Computed values

Formula & Method & Remark & Result \\
\hline
the reaction AlHBr2* → AlHBr* + Br* on Mo(110) & r²SCAN+rVV10//rev-vdW-DF2 & the same calculation in rev-vdW-DF2 missed its lab check; the saddle is mainly another motion than the bond's breaking; the top lies below the separated reactants or products & transition-state energy relative to the adsorbed reactant -0.01 eV; energy of the activated complex relative to the reactant in the gas phase -3.24 eV \\
N2H4* → NH2NH* + H* on W(110) & optB88-vdW//rev-vdW-DF2 & the same calculation in rev-vdW-DF2 missed its lab check & transition-state energy relative to the adsorbed reactant 0.62 eV; energy of the activated complex relative to the reactant in the gas phase -1.18 eV \\
reaction Ti(N(CH3)2)(NH3)* → Ti(HN(CH3)2)(NH2)* on N/Ti-terminated TiN(100) & RPBE//rev-vdW-DF2 & - & transition-state energy relative to the adsorbed reactant 0.88 eV \\
AlH(CH3)Br* → Al(CH3)Br* + H* on Al/Sc-terminated Al3Sc(111) & r²SCAN+rVV10//rev-vdW-DF2 & the same calculation in rev-vdW-DF2 missed its lab check & transition-state energy relative to the adsorbed reactant 0.01 eV; energy of the activated complex relative to the reactant in the gas phase -1.94 eV \\